Calculated properties

solid Sn(C6H11S)4 (C6H11S has SMILES [S-]C1CCCCC1), P42/n molecular crystal with 2 formula units in the primitive unit cell by r2SCAN+rVV10//rev-vdW-DF2 (remark: the same calculation in rev-vdW-DF2 missed its lab check on differences between like compounds) -> static-lattice sublimation energy 183.4 kJ mol⁻¹, solid-to-gas enthalpy change at 298 K 181.8 kJ mol⁻¹
bare, unpassivated NiSi(010) (space group No. 62, Pnma setting, b shortest), C atom (bonded to H and 2 C, and to Ni of the surface; one of 2 alike) of intact adsorbed aniline, surface coverage 0.89 nm⁻² by r2SCAN ΔSCF on r2SCAN+rVV10 geometries (remark: its lab check passed, but had no case like this; the thin slab distorts; the surface is metastable, as it has a lower form) -> C 1s core-electron binding energy (CEBE) from EF on a scale anchored to one measured line 284.44 eV
amorphous indium zinc oxide (In:Zn = 1:5 in atomic ratio) with interstitial hydrogen by HSE06 (relaxed in HSE06) (remark: a learned potential made the glass; the activation energy is too high, to judge by measurements) -> inter-sample standard deviation of the long-range activation barrier for migration from the deepest site, charge state +1 0.11 eV
Mo(110) with its terrace covered by 0.9 F per nm², etch step *MoOF2 + *F → MoOF3(g) (the Mo is an adatom, and takes F from the terrace), lateral cell area of 1.12 nm² by r2SCAN+rVV10 (remark: not checked against measurements) -> kinetic barrier 0.53 eV
amorphous oxide with a metal composition of In:Ga:Zn = 1:3:6, Zn atom (bonded to 4 O; 3.80 Å from the defect) at interstitial H (charge -1; as H on metal; nearest metals Ga at 1.6 Å, Zn at 2.0 Å, Zn at 2.1 Å, Zn at 3.2 Å and Zn at 3.3 Å) by HSE06 on r2SCAN geometries (remark: such values missed their lab check; a learned potential made the glass; usually not the lowest form at this charge) -> ⁶⁷Zn NQCC (C_Q) 16.9 MHz
one Zn atom on free-standing monolayer 1H-WS2 with a vacancy of one W and three of its S neighbours (cut from the upper face) by r2SCAN+rVV10 (remark: not checked against measurements; leaving the opening costs more) -> penetration barrier from above, relative to the landing site 0.17 eV, through-sheet diffusion barrier from below, starting at the landing site 0.09 eV
bare Ru(0001), (cyclopentadienyl)tris(dimethylamido)hafnium adsorbed, 1.01 nm² cell by r2SCAN+rVV10 (remark: crowded by its periodic images) -> molecular E_ads, negative for exothermic adsorption -3.46 eV
Ga-N bond breaking by HF(aq) plus H₃O⁺(aq) in GaN modeled as a Ga(OH)₂(H₂O)-NHGa(OH)₂(H₂O) cluster, extra explicit H2O: 3, etchant: 1 mol/L, preassociated, pathway: metal binds incoming ligand first by r2SCAN-D4/SMD//B3LYP-D4 (remark: this method missed its lab check; the change with temperature is unreliable; the metal has fewer neighbors than in many solids, so may react far more easily than its film; the metal may hold too few waters; ωB97M-V's barriers on metals are below measured ones; forms with a further bridge, which can be much lower, were left out) -> log10 of the Eyring rate constant per bond (s⁻¹) at 80 °C and 1 M preassociated etchant 1.4
amorphous Ga2O3, Ga atom (bonded to 4 O; 3.89 Å from the defect) at an O vacancy (charge +2; the missing O was bonded to 3 Ga; nearest metals Ga at 2.3 Å, Ga at 2.4 Å, Ga at 2.7 Å, Ga at 3.0 Å and Ga at 3.3 Å) by r2SCAN meta-GGA (remark: such values missed their lab check; a learned potential made the glass) -> ⁷¹Ga quadrupole coupling constant (C_Q) 10.8 MHz, asymmetry parameter of the nuclear quadrupole interaction 0.78
(2×1)-reconstructed Si(100) carrying one H on every dimer atom, etch step (*Si)SiF3 + HCl(g) → *SiH + SiClF3(g) (HCl breaking the last Si-Si back bond; once the site has reacted with 2 HF), lateral cell area of 1.18 nm² by rev-vdW-DF2//r2SCAN+rVV10 (remark: not checked against measurements) -> adsorption energy of the reactant in the initial state, negative when bound -0.17 eV, ΔE (separated reactants → separated products, best site) -0.86 eV
hydroxylated monoclinic ZrO2(-111), with 4.5 bridging OH per nm², carrying the product of O-H* + Ru(tmm)(CO)3 → O-Ru(CO)3(tmm·H)*, reaction Ru(CO)3(tmm·H)* + H2 → RuH(CO)3(tmm·H)* + H* (with that H on an atom that held the fragment), lateral cell area: 1.33 nm² by rev-vdW-DF2//r2SCAN+rVV10 (remark: not checked against measurements; the reference surface relaxed to a lower form; the surface rearranged as it relaxed) -> transition-state level, with the zero of energy at the separated reactants 1.13 eV, final-state energy with products adsorbed, relative to reactants at infinite separation -0.34 eV
clean Rh(111) surface, N atom (bonded to 2 C and Hf, and to Rh of the surface; one of 3 alike) of intact adsorbed Hf(NMe2)4, surface coverage 1.01 nm⁻² by r2SCAN on r2SCAN+rVV10 geometries -> ground-state q_Bader(N) -1.19 e, atoms-in-molecules (AIM) charge on N with the core vacancy present and its charge counted -1.18 e, increase in the adsorbate's Bader electron population with the core hole (an overestimate of the charge transfer) 0.66